Benchmark for Zr3Tl (Pm-3n)

Band gap
- measured: 0 eV (A15, a metal, no gap)
- calculated, LDA (VWN): 0.00 eV
- calculated, r²SCAN: 0.00 eV
- calculated, revPBE: 0.00 eV
- calculated, PBEsol: 0.00 eV
- calculated, LDA: 0.00 eV